Within DFT (r2SCAN), tetragonal CuMgLa6 (I4/mmm, tetragonal) is found to have a ρλ product along the least favorable axis of 66.2 ×10⁻¹⁶ Ω m².
orthorhombic ScBaTe3 (Pnma, orthorhombic) was studied in r2SCAN+rVV10, where its ρλ product along the least favorable axis equals 72.9 ×10⁻¹⁶ Ω m².
monoclinic PrCe5N6 (C2/m, monoclinic) was studied in DFT (r2SCAN), where its ρλ product along the least favorable axis equals 23.3 ×10⁻¹⁶ Ω m² and its transport spin polarization equals -61 %.
Within DFT (r2SCAN), monoclinic IrMg2Ca8 (C2/m, monoclinic) is found to have a ρλ product along the least favorable axis of 26.9 ×10⁻¹⁶ Ω m².
tetragonal Ni14TiMg (P4/mmm, tetragonal) was studied in DFT (r2SCAN), where its ρλ product along the least favorable axis equals 15.8 ×10⁻¹⁶ Ω m² and its transport spin polarization equals 49 %.
Hf4IrSi (P4/mcc) was studied in DFT (r2SCAN), where its ρλ product along the least favorable axis equals 20.4 ×10⁻¹⁶ Ω m².
Within DFT (r2SCAN), orthorhombic Al2Ga9Mg3 (Immm, orthorhombic) is found to have a ρλ product along the least favorable axis of 14.8 ×10⁻¹⁶ Ω m².
Within DFT (r2SCAN), Ni7InSb2 (I4/mmm) is found to have a ρλ product along the least favorable axis of 16.0 ×10⁻¹⁶ Ω m².
Within DFT (r2SCAN), tetragonal Al2CuIr2CrZr2 (P-4m2, tetragonal) is found to have a ρλ product along the least favorable axis of 48.2 ×10⁻¹⁶ Ω m² and a transport spin polarization of 100 %.
Within DFT (r2SCAN), DyNiAl2 (Cmcm) is found to have a ρλ product along the least favorable axis of 25.9 ×10⁻¹⁶ Ω m².
hexagonal PdCeAs (P63/mmc, hexagonal) was studied in DFT (r2SCAN), where its ρλ product along the least favorable axis equals 264 ×10⁻¹⁶ Ω m² and its transport spin polarization equals -14 %.
Within DFT (r2SCAN), tetragonal IrMg2 (I4/mmm, tetragonal) is found to have a ρλ product along the least favorable axis of 16.2 ×10⁻¹⁶ Ω m².
hexagonal Ti3BBi (P63/mmc, hexagonal) was studied in DFT (r2SCAN), where its ρλ product along the least favorable axis equals 33.9 ×10⁻¹⁶ Ω m².
Ba4NiOs2O12 (R-3m) was studied in r2SCAN+U, where its ρλ product along the least favorable axis equals 157 ×10⁻¹⁶ Ω m² and its transport spin polarization equals 100 %.
orthorhombic Pt3Nb (Pmmn, orthorhombic) was studied in DFT (r2SCAN), where its ρλ product along the least favorable axis equals 26.3 ×10⁻¹⁶ Ω m².
Within DFT (r2SCAN), monoclinic Ga2AgMg6 (C2/m, monoclinic) is found to have a ρλ product along the least favorable axis of 13.1 ×10⁻¹⁶ Ω m².
Within DFT (r2SCAN), tetragonal SnGa3Zn4Ca2 (P-4m2, tetragonal) is found to have a ρλ product along the least favorable axis of 18.6 ×10⁻¹⁶ Ω m².
Within DFT (r2SCAN), monoclinic NbTa2U3C6 (C2/m, monoclinic) is found to have a ρλ product along the least favorable axis of 30.8 ×10⁻¹⁶ Ω m².
Within DFT (r2SCAN), Ca2Rh3Sn5 (Cmc21) is found to have a ρλ product along the least favorable axis of 43.3 ×10⁻¹⁶ Ω m².
tetragonal Ir2Y5Sb (I4/mcm, tetragonal) was studied in DFT (r2SCAN), where its ρλ product along the least favorable axis equals 26.1 ×10⁻¹⁶ Ω m².
Within DFT (r2SCAN), rhombohedral Ga4PtPd2Ba (R-3m, rhombohedral) is found to have a ρλ product along the least favorable axis of 47.0 ×10⁻¹⁶ Ω m².
orthorhombic AlLa2 (Pnma, orthorhombic) was studied in DFT (r2SCAN), where its ρλ product along the least favorable axis equals 44.6 ×10⁻¹⁶ Ω m².
Sc4NiRh2Au (R-3m) was studied in DFT (r2SCAN), where its ρλ product along the least favorable axis equals 9.28 ×10⁻¹⁶ Ω m².
LaMgPt2P2 (P-3m1) was studied in DFT (r2SCAN), where its ρλ product along the least favorable axis equals 141 ×10⁻¹⁶ Ω m².